First-principles data

* clean (010) face of orthorhombic NiSi (Pnma, shortest axis b), Br atom (in Br3Si; bonded to Si, and to Ni of the surface) of reacted SiBr4 (split into Br3Si (on Ni and Si) and Br (on Si)), surface coverage 0.89 nm⁻²: r²SCAN+rVV10 (remark: the thin slab distorts; the surface is metastable, as it has a lower form; other products may be lower) Br–Si bond length 2.32 Å, bond length between adsorbate Br and surface Ni 2.53 Å, vertical offset Δz from the highest non-H atom of the pre-adsorption surface 2.5 Å